Calculated properties

hexagonal Al₅Mn in #189
functional: DFT (r2SCAN)
ΘCW: -2060 K

La3RhAg in P-1
functional: DFT (r2SCAN)
E_form: -0.44 eV per atom

C6H13Cl2NO in P-1
functional: r2SCAN+rVV10
splitting of the top two valence bands: 0.01 eV

orthorhombic Ca₂IrN₂Rh in #47
functional: DFT (r2SCAN)
avg. Bader vol. (Ca): 12.5 Å3
avg. Bader vol. (Rh): 22.8 Å3
avg. Bader vol. (Ir): 25.0 Å3
avg. Bader vol. (N): 12.5 Å3

monoclinic Au₄PdSn in #12
functional: DFT (r2SCAN)
Pd 4d partial density of states at the Fermi level per eV per Pd atom: 0.33
Au 5d partial density of states at the Fermi level per eV per Au atom: 0.096
Sn 5s partial density of states at the Fermi level per eV per Sn atom: 0.088
Sn 5p partial density of states at the Fermi level per eV per Sn atom: 0.46

orthorhombic La₄SSnTe₂ in #74
functional: r2SCAN+rVV10
S 3p partial density of states at the Fermi level per eV per S atom: 0.036

monoclinic Ba₈BiSn₂ in #12
functional: DFT (r2SCAN)
number of electrons in occupied 6s states per Bi atom: 1.9
Bi 6s-band center vs. EF (occupied states): -10.42 eV
number of electrons in occupied 6p states per Bi atom: 4.9
Bi 6p-band center vs. EF (occupied states): -1.99 eV

rhombohedral PSc₈Se₃Te₄ in #166
functional: DFT (r2SCAN)
elastic tensor component C11: 130 GPa
elastic tensor component C12: 46.1 GPa
elastic tensor component C13: 52.4 GPa
elastic tensor component C33: 129 GPa
elastic tensor component C44: 57.6 GPa
elastic tensor component C14: -18.9 GPa

tetragonal Ta₂VW₅ in #139
functional: DFT (r2SCAN)
calculated bandgap energy: 0.00 eV

triclinic Rb₂SSe₂Sn in #2
functional: r2SCAN+rVV10 shifted to the HSE06 gap
zero-frequency electronic refractive index: 2.04
optical dielectric constant: 4.18
refractive index n (λ = 589 nm): 2.15
birefringence in the long-wavelength limit: 0.196
589 nm birefringence: 0.242
Abbe number (νd): 12

monoclinic F₈Mn₂Zr in #12
functional: r2SCAN+U
distance between the nearest zirconium and fluorine atoms: 2.00 angstrom
distance between the nearest manganese and fluorine atoms: 2.09 angstrom

Sr6Bi3O in Cmc21
functional: r2SCAN+rVV10
intraband plasma frequency: 1.57 eV
rms band velocity at the Fermi level: 3.08 ×10⁵ m/s
ρ0 × λ: 65.6 ×10⁻¹⁶ Ω m²
minimum plasma frequency: 1.04 eV
maximum plasma frequency: 2.20 eV
product of resistivity and electron mean free path along the most favourable axis: 34.7 ×10⁻¹⁶ Ω m²